{"formula": "triclinic C2H7N3O2", "sg": "#2", "case": "-2.4% equibiaxial strain in (010)", "xc": "r2SCAN+D3(BJ)", "total energy per atom referenced to zero strain [meV per atom]": 0.947, "average in-plane stress (tensile positive) [GPa]": -0.875}
{"formula": "orthorhombic perovskite calcium zirconate", "case": "+2.4% biaxial (010) strain at constant perpendicular cell length", "xc": "HSE", "remark": "doubtful: two programs disagree under PBEsol", "total energy per atom referenced to zero strain [meV per atom]": 17.13}
{"formula": "rhombohedral Ga5InB2P8", "sg": "#160", "case": "-0.8% uniaxial deformation along [0001]", "xc": "r²SCAN", "total energy per atom referenced to zero strain [meV per atom]": 0.797, "tension-positive uniaxial stress [GPa]": -1.668}
{"formula": "tetragonal MoWTa6", "sg": "#139", "case": "+0.5% equibiaxial strain in (110)", "xc": "PET-OMAD-S (machine-learned potential)", "total energy per atom referenced to zero strain [meV per atom]": 0.536, "average in-plane stress (tensile positive) [GPa]": 1.025}